First-principles data

reaction in water in which HF, acting with acetic acid, cleaves the Si–O bond of a Si(OH)2F-OSiH3 cluster used to model SiO2, with 3 extra water molecules treated explicitly, 1 mol L⁻¹ preassembled etchant, via an associative pathway by r2SCAN-D4/SMD//B3LYP-D4 (remark: this method missed its lab check) -> reactant-complex free energy at 25 °C, referenced to the free reactants 10.9 kJ/mol, activation free energy from the separated reactants to the first transition state (Si–F bond formation) at 25 °C 32.3 kJ/mol, ΔG(INT1, adduct) at 25 °C relative to separated reactants 8.6 kJ/mol, TS2 free energy referenced to the free reactants (H-transfer step, T = 25 °C) 21.2 kJ/mol, relative free energy at 25 °C of the adduct formed as the second intermediate, with the sum of the isolated reactants set to zero 25.8 kJ/mol, relative Gibbs energy of TS3 (Si-O scission, 25 °C, separated reactants = 0) 29.3 kJ/mol
hydrolysis of the Si–O bond in the SiO2 cluster model Si(OH)3-OSi(OH)3 by H2O in aqueous solution, no further explicit waters, etchant at 1 mol/L, associative path by r2SCAN-D4/SMD//B3LYP-D4 (remark: this method missed its lab check) -> reactant-complex free energy at 25 °C, referenced to the free reactants -1.0 kJ/mol, activation free energy from the separated reactants to the first transition state (Si–O bond formation) at 25 °C 93.3 kJ/mol, Gibbs energy of the addition intermediate at 25 °C measured from the isolated reactants 88.0 kJ/mol, ΔG(TS2, Si–O cleavage + H transfer) vs. separated reactants at 25 °C 128.6 kJ/mol, free energy of the product complex with respect to the isolated reactants at 25 °C 19.8 kJ/mol
Ga(OH)2(H2O)–AsH2 + H3O⁺(aq) (Ga–As acid hydrolysis, GaAs cluster model), 3 additional explicit water molecules, 1 M etchant, hydrolysis by DLPNO-CCSD(T)/CBS//B3LYP-D4 plus ωB97M-V/SMD solvation (remark: this method missed its lab check; includes the metal's uptake of water; the metal may hold too few waters) -> reactant-complex free energy at 25 °C, referenced to the free reactants -6.9 kJ/mol, TS1 Gibbs energy minus the sum of the isolated reactant Gibbs energies (H transfer, T = 25 °C) 71.8 kJ/mol, free energy ΔG of the uncleaved intermediate (no group other than water added to the metal) measured from the separate reactants at 25 °C 21.7 kJ/mol, free energy of the product complex with respect to the isolated reactants at 25 °C 10.4 kJ/mol
aqueous cleavage of the Si-O bond of Si(OSi(OH)3)2(OH)-OSi(OH)3 (a cluster model of SiO2) by HF with H3O⁺, with 3 extra water molecules treated explicitly, 1 mol L⁻¹ preassembled etchant, via an associative pathway by ωB97M-V/SMD//B3LYP-D4 (remark: this method missed its lab check) -> reactant-complex free energy at 25 °C, referenced to the free reactants 25.4 kJ/mol, activation free energy ΔG‡ from the isolated reactants to TS1 at 25 °C (H transfer with formation of the Si-F bond) 63.9 kJ/mol, Gibbs energy of the addition intermediate at 25 °C measured from the isolated reactants 50.8 kJ/mol, ΔG(TS2, Si–O cleavage + H transfer) vs. separated reactants at 25 °C 56.8 kJ/mol, free energy of the product complex with respect to the isolated reactants at 25 °C 18.2 kJ/mol
Si(OH)3–OSiH3 + H3O⁺(aq) (Si–O acid hydrolysis, SiO2 cluster model), associative pathway, 2 additional explicit waters, etchant concentration 1 mol/L by r2SCAN-D4/SMD//B3LYP-D4 (remark: this method missed its lab check; probably too high, as the hydronium must stay beside the bond) -> reactant-complex free energy at 25 °C, referenced to the free reactants 19.9 kJ/mol, activation free energy ΔG‡ from the isolated reactants to TS1 at 25 °C (H transfer with formation of the Si-O bond) 79.0 kJ/mol, Gibbs energy of the addition intermediate at 25 °C measured from the isolated reactants 73.9 kJ/mol, ΔG(TS2, Si–O cleavage + H transfer) vs. separated reactants at 25 °C 79.3 kJ/mol, free energy of the product complex with respect to the isolated reactants at 25 °C 44.8 kJ/mol
In–As bond cleavage in In(OH)2(H2O)-AsH2 (a cluster model of InAs) by HF in aqueous solution, 3 additional explicit water molecules, 1 M etchant, pathway in which the metal first binds the incoming group by DLPNO-CCSD(T)/CBS//B3LYP-D4 plus ωB97M-V/SMD solvation (remark: this method missed its lab check; includes the metal's uptake of water; the metal may hold too few waters) -> reactant-complex free energy at 25 °C, referenced to the free reactants -10.9 kJ/mol, G_rel of the 1st intermediate (intact bond, new metal-bound group other than H2O, T = 25 °C, referenced to separated reactants) 11.1 kJ/mol, Gibbs free energy of TS2 (3 H transfers) relative to the separated reactants at 25 °C 77.0 kJ/mol, G(INT2) − G(separated reactants) at 25 °C (bond intact, new non-aqua ligand on the metal) 20.9 kJ/mol, relative Gibbs energy of TS3 (In-As scission, 25 °C, separated reactants = 0) 37.1 kJ/mol, free energy of the product complex with respect to the isolated reactants at 25 °C 17.5 kJ/mol
acid attack by aqueous H3O⁺ that hydrolyzes the Si-O bond of the Si oxynitride model cluster Si(NH2)(OH)2-OSiH3, associative pathway, 3 additional explicit waters, etchant concentration 1 mol/L by ωB97M-V/C-PCM//B3LYP-D4 (remark: this method missed its lab check) -> reactant-complex free energy at 25 °C, referenced to the free reactants -14.0 kJ/mol, activation free energy from the separated reactants to the first transition state (Si–O bond formation) at 25 °C -11.0 kJ/mol, ΔG(INT1, adduct) at 25 °C relative to separated reactants -11.2 kJ/mol, relative free energy at 25 °C of the adduct formed as the second intermediate, with the sum of the isolated reactants set to zero 8.4 kJ/mol, G(TS3, H transfer) − G(isolated reactants) at 25 °C 17.3 kJ/mol, Int3 adduct free energy vs. free reactants (25 °C) 3.3 kJ/mol
oxidative attack of H2O2 on the Ge–Si bond of the Ge(SiH3)(OH)2–SiH3 cluster model of SiGe in water, stepwise oxidative pathway, 1 M etchant, 3 added explicit waters by ωB97M-V/C-PCM//B3LYP-D4 (remark: this method missed its lab check) -> reactant-complex free energy at 25 °C, referenced to the free reactants 14.8 kJ/mol, free energy of TS1 with respect to the isolated reactants at 25 °C (Si–O formation with 2 H transfers) 86.0 kJ/mol, IM1 Gibbs energy minus the sum of the isolated reactant Gibbs energies (bond unbroken, T = 25 °C) 77.8 kJ/mol, free energy of the second transition state (Ge–Si bond breaking) relative to the isolated reactants at 25 °C 77.8 kJ/mol, Gibbs free energy of the second intermediate (bond cleaved, nothing in its place) relative to the separated reactants at 25 °C 20.6 kJ/mol, Gibbs energy of the third transition state relative to the separated reactants (Ge-O forms, O-O breaks and 2 H transfers, 25 °C) 55.5 kJ/mol
SiO2 etching in water (cluster Si(OSiH3)(OH)2-OSiH3, Si-O bond broken by 2 HF), with 3 extra water molecules treated explicitly, 1 mol L⁻¹ preassembled etchant, via an associative pathway by ωB97M-V/SMD//B3LYP-D4 (remark: this method missed its lab check) -> reactant-complex free energy at 25 °C, referenced to the free reactants 31.1 kJ/mol, activation free energy ΔG‡ from the isolated reactants to TS1 at 25 °C (H transfer with formation of the Si-F bond) 60.6 kJ/mol, ΔG(INT1, adduct) at 25 °C relative to separated reactants 45.8 kJ/mol, relative free energy at 25 °C of the adduct formed as the second intermediate, with the sum of the isolated reactants set to zero 42.8 kJ/mol, relative Gibbs energy of TS3 (Si-O scission, 25 °C, separated reactants = 0) 44.0 kJ/mol, free energy of the product complex with respect to the isolated reactants at 25 °C 18.6 kJ/mol
Ge-Ge bond cleavage by H3PO4 in the germanium cluster model Ge(GeH3)(OH)2-GeH3 in water, associative pathway, 3 additional explicit waters, etchant concentration 1 mol/L by LC-ωPBE-D3(BJ)/SMD//B3LYP-D4 (remark: this method missed its lab check) -> reactant-complex free energy at 25 °C, referenced to the free reactants 7.3 kJ/mol, activation free energy ΔG‡ from the isolated reactants to TS1 at 25 °C (H transfer with formation of the Ge-O bond) 127.7 kJ/mol, ΔG(INT1, adduct) at 25 °C relative to separated reactants 105.7 kJ/mol, ΔG‡ of TS2 (Ge–Ge scission, 25 °C) measured from the separated reactants 156.0 kJ/mol, G(INT2) − G(separated reactants) at 25 °C (bond broken, new group on the center) 134.1 kJ/mol, free energy of the product complex with respect to the isolated reactants at 25 °C -3.0 kJ/mol
wet-etch step in which HF in water breaks the Si-H bond of Si(OH)F2-H, associative pathway, 3 additional explicit waters, etchant concentration 1 mol/L by ωB97M-V/C-PCM//B3LYP-D4 (remark: this method missed its lab check) -> reactant-complex free energy at 25 °C, referenced to the free reactants 19.5 kJ/mol, activation free energy ΔG‡ from the isolated reactants to TS1 at 25 °C (H transfer with formation of the Si-F bond) 36.3 kJ/mol, Gibbs energy of the addition intermediate at 25 °C measured from the isolated reactants 25.4 kJ/mol, TS2 free energy referenced to the infinitely separated reactants (Si–H bond rupture and 2-fold H transfer, 25 °C) 68.3 kJ/mol, free energy of the product complex with respect to the isolated reactants at 25 °C -59.4 kJ/mol
aqueous oxidation of the Si-As bond of Si(OH)3-AsH2 (a cluster model of arsenic-doped silicon) by H2O2, stepwise oxidative pathway, 1 M etchant, 3 added explicit waters by ωB97M-V/SMD//B3LYP-D4 (remark: this method missed its lab check) -> reactant-complex free energy at 25 °C, referenced to the free reactants 17.8 kJ/mol, ΔG(INT1, adduct) at 25 °C relative to separated reactants 74.2 kJ/mol, relative free energy at 25 °C of the adduct formed as the second intermediate, with the sum of the isolated reactants set to zero 57.5 kJ/mol, Gibbs energy of the third transition state relative to the separated reactants (As-O forms, Si-As breaks, O-O breaks and H transfer, 25 °C) 96.6 kJ/mol, free energy of the product complex with respect to the isolated reactants at 25 °C -385.0 kJ/mol
aqueous cleavage of the Ge-O bond of Ge(GeH3)3-OH (a cluster model of germanium) by HF2⁻, associative pathway, 3 additional explicit waters, etchant concentration 1 mol/L by PBE0-D3(BJ)/SMD//B3LYP-D4 (remark: this method missed its lab check) -> reactant-complex free energy at 25 °C, referenced to the free reactants 17.8 kJ/mol, free energy of TS1 with respect to the isolated reactants at 25 °C (Ge–F formation with 2 H transfers) 56.3 kJ/mol, ΔG(INT1, adduct) at 25 °C relative to separated reactants 33.7 kJ/mol, TS2 free energy referenced to the free reactants (H-transfer step, T = 25 °C) 49.7 kJ/mol, relative free energy at 25 °C of the adduct formed as the second intermediate, with the sum of the isolated reactants set to zero 46.8 kJ/mol, Gibbs free energy at 25 °C of the 3rd activated complex (Ge-O bond scission plus 2 hydrogen transfers) minus that of the isolated reactants 58.0 kJ/mol
aqueous-phase Si–C scission by HF2⁻ in the Si(OH)3-CH2SiH3 cluster model of SiC or SiCO, associative pathway, 2 additional explicit waters, etchant concentration 1 mol/L by ωB97M-V/SMD//B3LYP-D4 (remark: this method missed its lab check) -> reactant-complex free energy at 25 °C, referenced to the free reactants 6.7 kJ/mol, activation free energy from the separated reactants to the first transition state (Si–F bond formation) at 25 °C 53.1 kJ/mol, Gibbs energy of the addition intermediate at 25 °C measured from the isolated reactants 33.4 kJ/mol, Gibbs energy of the Si–C cleavage/H-transfer transition state (TS2) at 25 °C measured from the reactants at infinite separation 148.1 kJ/mol, free energy of the product complex with respect to the isolated reactants at 25 °C -83.3 kJ/mol
SiO2 etching in water (cluster Si(OSiH3)2F-OSiH3, Si-O bond broken by 2 HF), with 3 extra water molecules treated explicitly, 1 mol L⁻¹ preassembled etchant, via an associative pathway by PBE0-D3(BJ)/SMD//B3LYP-D4 (remark: this method missed its lab check) -> reactant-complex free energy at 25 °C, referenced to the free reactants 35.2 kJ/mol, activation free energy ΔG‡ from the isolated reactants to TS1 at 25 °C (H transfer with formation of the Si-F bond) 65.8 kJ/mol, ΔG(INT1, adduct) at 25 °C relative to separated reactants 42.6 kJ/mol, Gibbs free energy of TS2 (2 H transfers) relative to the separated reactants at 25 °C 50.7 kJ/mol, relative free energy at 25 °C of the adduct formed as the second intermediate, with the sum of the isolated reactants set to zero 52.3 kJ/mol, relative Gibbs energy of TS3 (Si-O scission, 25 °C, separated reactants = 0) 63.8 kJ/mol
Ge–H bond cleavage in the germanium cluster model Ge(GeH3)F2-H by HF2⁻ in aqueous solution, associative pathway, 3 additional explicit waters, etchant concentration 1 mol/L by r2SCAN-D4/SMD//B3LYP-D4 (remark: this method missed its lab check) -> reactant-complex free energy at 25 °C, referenced to the free reactants 19.3 kJ/mol, ΔG(INT1, adduct) at 25 °C relative to separated reactants 4.1 kJ/mol, relative free energy at 25 °C of the adduct formed as the second intermediate, with the sum of the isolated reactants set to zero 47.8 kJ/mol, Gibbs energy of the third transition state relative to the separated reactants (Ge-H breaks and H transfer, 25 °C) 75.0 kJ/mol, free energy of the product complex with respect to the isolated reactants at 25 °C -38.2 kJ/mol
aqueous cleavage of the P-O bond of PO(OH)2-OPO(OH)2 (a cluster model of phosphosilicate glass) by water (helped by H3PO4), direct mechanism with no adduct intermediate, 3 additional explicit waters, etchant concentration 1 mol/L by ωB97M-V/SMD//B3LYP-D4 (remark: this method missed its lab check) -> reactant-complex free energy at 25 °C, referenced to the free reactants -37.1 kJ/mol, activation free energy with respect to the isolated reactants at 25 °C (P–O scission with new P–O bond formation and 2 H transfers) 77.2 kJ/mol, free energy of the product complex with respect to the isolated reactants at 25 °C -60.0 kJ/mol
the aqueous cleavage of the Si-N bond of SiH2(NH2)-NHSiH3 (a cluster model of hydrogen-rich nitride or polysilazane) by HF with H3O⁺, 3 further explicit waters, etchant at 1 mol/L, its parts already together, associative path by DLPNO-CCSD(T)/CBS//B3LYP-D4 plus ωB97M-V/SMD solvation (remark: this method missed its lab check) -> reactant-complex free energy at 25 °C, referenced to the free reactants -25.6 kJ/mol, ΔG(INT1, adduct) at 25 °C relative to separated reactants -28.3 kJ/mol, Gibbs free energy of TS2 (4 H transfers) relative to the separated reactants at 25 °C -3.4 kJ/mol, relative free energy at 25 °C of the adduct formed as the second intermediate, with the sum of the isolated reactants set to zero -63.5 kJ/mol, Gibbs free energy of TS3 (Si–F bond formation with H transfer) relative to the separated reactants at 25 °C -35.0 kJ/mol, Int3 adduct free energy vs. free reactants (25 °C) -71.9 kJ/mol
the aqueous cleavage of the Si-N bond of Si(NH2)2F-NHSiH3 (a cluster model of silicon nitride) by acid hydrolysis with H3O⁺, no further explicit waters, etchant at 1 mol/L, associative path by LC-ωPBE-D3(BJ)/SMD//B3LYP-D4 (remark: this method missed its lab check; with so few waters the separated reactants lie too high, so the etchant seems too reactive) -> reactant-complex free energy at 25 °C, referenced to the free reactants -72.7 kJ/mol, activation free energy ΔG‡ from the isolated reactants to TS1 at 25 °C (H transfer with formation of the Si-O bond) -12.5 kJ/mol, ΔG(INT1, adduct) at 25 °C relative to separated reactants -141.2 kJ/mol, TS2 free energy referenced to the free reactants (H-transfer step, T = 25 °C) -10.5 kJ/mol, relative free energy at 25 °C of the adduct formed as the second intermediate, with the sum of the isolated reactants set to zero -118.9 kJ/mol, relative Gibbs energy of TS3 (Si-N scission, 25 °C, separated reactants = 0) -85.6 kJ/mol
aqueous silicon–hydrogen bond oxidation in the Si(SiH3)3–H cluster model of Si with HO2⁻ as the oxidant, stepwise oxidative pathway, 1 M etchant, 3 added explicit waters by ωB97M-V/C-PCM//B3LYP-D4 (remark: this method missed its lab check) -> reactant-complex free energy at 25 °C, referenced to the free reactants 20.9 kJ/mol, activation free energy from the separated reactants to the first transition state (Si–O bond formation) at 25 °C 27.0 kJ/mol, Gibbs energy of the addition intermediate at 25 °C measured from the isolated reactants 19.0 kJ/mol, free energy of the product complex with respect to the isolated reactants at 25 °C -408.1 kJ/mol
aqueous cleavage of the Si-Si bond of SiH3-SiH3 (a cluster model of silicon) by F⁻, associative pathway, 3 additional explicit waters, etchant concentration 1 mol/L by ωB97M-V/C-PCM//B3LYP-D4 (remark: this method missed its lab check) -> reactant-complex free energy at 25 °C, referenced to the free reactants 34.7 kJ/mol, activation free energy from the separated reactants to the first transition state (Si–F bond formation) at 25 °C 53.9 kJ/mol, ΔG(INT1, adduct) at 25 °C relative to separated reactants 52.0 kJ/mol, G(INT2) − G(separated reactants) at 25 °C (bond broken, new group on the center) 81.3 kJ/mol, INT3 free energy at 25 °C referenced to infinitely separated reactants (after bond scission, with a new group on the reaction center) 66.8 kJ/mol, Gibbs free energy of the fourth transition state (H transfer) relative to the separated reactants at 25 °C 76.6 kJ/mol
B–N bond cleavage in B(OH)2-NHSiH3 (a cluster model of SiBN) by HF in aqueous solution, associative pathway, 3 additional explicit waters, etchant concentration 1 mol/L by LC-ωPBE-D3(BJ)/SMD//B3LYP-D4 (remark: this method missed its lab check) -> reactant-complex free energy at 25 °C, referenced to the free reactants 22.6 kJ/mol, activation free energy ΔG‡ from the isolated reactants to TS1 at 25 °C (H transfer with formation of the B-F bond) 72.7 kJ/mol, ΔG(INT1, adduct) at 25 °C relative to separated reactants 52.0 kJ/mol, Gibbs free energy of TS2 (2 H transfers) relative to the separated reactants at 25 °C 52.8 kJ/mol, relative free energy at 25 °C of the adduct formed as the second intermediate, with the sum of the isolated reactants set to zero -3.0 kJ/mol, relative Gibbs energy of TS3 (B-N scission, 25 °C, separated reactants = 0) 18.1 kJ/mol
hydrolysis of the Si–N bond in the silicon nitride cluster model Si(OH)3-NHSi(OH)3 by water in aqueous solution, associative reaction in pure water with 3 more waters included explicitly by r2SCAN-D4/SMD//B3LYP-D4 (remark: this method missed its lab check) -> reactant-complex free energy at 25 °C, referenced to the free reactants -1.8 kJ/mol, activation free energy from the separated reactants to the first transition state (Si–O bond formation) at 25 °C 53.6 kJ/mol, ΔG(INT1, adduct) at 25 °C relative to separated reactants 48.3 kJ/mol, Gibbs free energy of TS2 (2 H transfers) relative to the separated reactants at 25 °C 50.7 kJ/mol, relative free energy at 25 °C of the adduct formed as the second intermediate, with the sum of the isolated reactants set to zero 11.2 kJ/mol, relative Gibbs energy of TS3 (Si-N scission, 25 °C, separated reactants = 0) 15.4 kJ/mol
Si(CH3)2(OH)–OSiH3 + HF2⁻(aq) (Si–O cleavage, low-k SiCOH cluster model), associative pathway, 3 additional explicit waters, etchant concentration 1 mol/L by LC-ωPBE-D3(BJ)/SMD//B3LYP-D4 (remark: this method missed its lab check) -> reactant-complex free energy at 25 °C, referenced to the free reactants 21.3 kJ/mol, activation free energy from the separated reactants to the first transition state (Si–F bond formation) at 25 °C 76.7 kJ/mol, Gibbs energy of the addition intermediate at 25 °C measured from the isolated reactants 70.1 kJ/mol, ΔG(TS2, Si–O cleavage + H transfer) vs. separated reactants at 25 °C 70.0 kJ/mol, free energy of the product complex with respect to the isolated reactants at 25 °C 25.7 kJ/mol
Si–Ge bond cleavage in Si(GeH3)3-GeH3 (a cluster model of SiGe) by F⁻ in aqueous solution, associative pathway, 3 additional explicit waters, etchant concentration 1 mol/L by PBE0-D3(BJ)/SMD//B3LYP-D4 (remark: this method missed its lab check) -> reactant-complex free energy at 25 °C, referenced to the free reactants 30.5 kJ/mol, activation free energy from the separated reactants to the first transition state (Si–F bond formation) at 25 °C 78.0 kJ/mol, ΔG(INT1, adduct) at 25 °C relative to separated reactants 67.6 kJ/mol, G(INT2) − G(separated reactants) at 25 °C (bond broken, new group on the center) 94.1 kJ/mol, Gibbs free energy of TS3 (Si–O bond formation with H transfer) relative to the separated reactants at 25 °C 119.5 kJ/mol, free energy of the product complex with respect to the isolated reactants at 25 °C 30.3 kJ/mol
Si–O bond cleavage in Si(OH)F2-OSiH3 (a cluster model of SiO2) by F⁻ in aqueous solution, associative pathway, 2 additional explicit waters, etchant concentration 1 mol/L by PBE0-D3(BJ)/SMD//B3LYP-D4 (remark: this method missed its lab check) -> reactant-complex free energy at 25 °C, referenced to the free reactants -10.4 kJ/mol, activation free energy from the separated reactants to the first transition state (Si–F bond formation) at 25 °C 7.8 kJ/mol, ΔG(INT1, adduct) at 25 °C relative to separated reactants -23.2 kJ/mol, relative free energy at 25 °C of the adduct formed as the second intermediate, with the sum of the isolated reactants set to zero 13.3 kJ/mol, Gibbs free energy at 25 °C of the 3rd activated complex (Si-O bond scission plus 2 hydrogen transfers) minus that of the isolated reactants 48.8 kJ/mol, free energy of the product complex with respect to the isolated reactants at 25 °C -20.6 kJ/mol
Si–O bond cleavage in SiF3-OSiH3 (a cluster model of SiO2) by HF in aqueous solution, associative pathway, 3 additional explicit waters, etchant concentration 1 mol/L by DLPNO-CCSD(T)/CBS//B3LYP-D4 plus ωB97M-V/SMD solvation (remark: this method missed its lab check) -> reactant-complex free energy at 25 °C, referenced to the free reactants 27.7 kJ/mol, free energy of TS1 with respect to the isolated reactants at 25 °C (Si–F formation with 2 H transfers) 44.5 kJ/mol, ΔG(INT1, adduct) at 25 °C relative to separated reactants 10.5 kJ/mol, Gibbs free energy of TS2 (Si–O bond formation with H transfer) relative to the separated reactants at 25 °C 33.9 kJ/mol, relative free energy at 25 °C of the adduct formed as the second intermediate, with the sum of the isolated reactants set to zero 24.1 kJ/mol, Int3 adduct free energy vs. free reactants (25 °C) 9.1 kJ/mol
Si–N bond cleavage in Si(NH2)3-NHSi(CH3)3 (a cluster model of SiCN) by HF in aqueous solution, associative pathway, 3 additional explicit waters, etchant concentration 1 mol/L by ωB97M-V/C-PCM//B3LYP-D4 (remark: this method missed its lab check) -> reactant-complex free energy at 25 °C, referenced to the free reactants 9.3 kJ/mol, activation free energy from the separated reactants to the first transition state (Si–F bond formation) at 25 °C 21.6 kJ/mol, ΔG(INT1, adduct) at 25 °C relative to separated reactants -36.3 kJ/mol, relative free energy at 25 °C of the adduct formed as the second intermediate, with the sum of the isolated reactants set to zero 10.8 kJ/mol, G(TS3, H transfer) − G(isolated reactants) at 25 °C 15.6 kJ/mol, Int3 adduct free energy vs. free reactants (25 °C) -1.1 kJ/mol
aqueous GeH(GeH3)2–H + F⁻ reaction (Ge–H scission, cluster model of germanium), direct mechanism with no adduct intermediate, 4 additional explicit waters, etchant concentration 1 mol/L by PBE0-D3(BJ)/SMD//B3LYP-D4 (remark: this method missed its lab check) -> reactant-complex free energy at 25 °C, referenced to the free reactants 31.1 kJ/mol, Gibbs free energy of activation for Ge–F bond formation, Ge–H bond cleavage and H transfer at 25 °C relative to the separated reactants 161.7 kJ/mol, free energy of the product complex with respect to the isolated reactants at 25 °C 62.6 kJ/mol
Si–Sn bond cleavage in SiH3-SnH3 (a cluster model of SiGeSn) by F⁻ in aqueous solution, associative pathway, 3 additional explicit waters, etchant concentration 1 mol/L by LC-ωPBE-D3(BJ)/SMD//B3LYP-D4 (remark: this method missed its lab check) -> reactant-complex free energy at 25 °C, referenced to the free reactants 32.3 kJ/mol, activation free energy from the separated reactants to the first transition state (Si–F bond formation) at 25 °C 66.2 kJ/mol, ΔG(INT1, adduct) at 25 °C relative to separated reactants 51.7 kJ/mol, G(INT2) − G(separated reactants) at 25 °C (bond broken, new group on the center) 57.0 kJ/mol, INT3 free energy at 25 °C referenced to infinitely separated reactants (after bond scission, with a new group on the reaction center) 52.0 kJ/mol, Gibbs free energy of the fourth transition state (H transfer) relative to the separated reactants at 25 °C 76.6 kJ/mol
Si–O bond cleavage in SiF3-OSiH3 (SiO2 cluster model) by HF with H3PO4 in aqueous solution, with 3 extra water molecules treated explicitly, 1 mol L⁻¹ preassembled etchant, via an associative pathway by LC-ωPBE-D3(BJ)/SMD//B3LYP-D4 (remark: this method missed its lab check) -> reactant-complex free energy at 25 °C, referenced to the free reactants 37.3 kJ/mol, activation free energy ΔG‡ from the isolated reactants to TS1 at 25 °C (H transfer with formation of the Si-F bond) 38.0 kJ/mol, ΔG(INT1, adduct) at 25 °C relative to separated reactants 5.5 kJ/mol, ΔG of TS2 vs. separated reactants (Si–O formation, 25 °C) 35.7 kJ/mol, relative free energy at 25 °C of the adduct formed as the second intermediate, with the sum of the isolated reactants set to zero 14.4 kJ/mol, Int3 adduct free energy vs. free reactants (25 °C) 3.4 kJ/mol
Ge–Si bond cleavage in GeH2(SiH3)-SiH3 (a cluster model of SiGe) by F⁻ in aqueous solution, direct mechanism with no adduct intermediate, 3 additional explicit waters, etchant concentration 1 mol/L by r2SCAN-D4/SMD//B3LYP-D4 (remark: this method missed its lab check) -> reactant-complex free energy at 25 °C, referenced to the free reactants 35.7 kJ/mol, Gibbs energy of the first transition state relative to the separated reactants (Ge-F forms, Ge-O forms and Ge-Si breaks, 25 °C) 174.2 kJ/mol, relative Gibbs energy ΔG of the intermediate (bond cleaved, incoming group bound to the central atom, 25 °C, separated reactants as zero) 165.1 kJ/mol, TS2 free energy referenced to the free reactants (H-transfer step, T = 25 °C) 157.9 kJ/mol, free energy of the product complex with respect to the isolated reactants at 25 °C 61.8 kJ/mol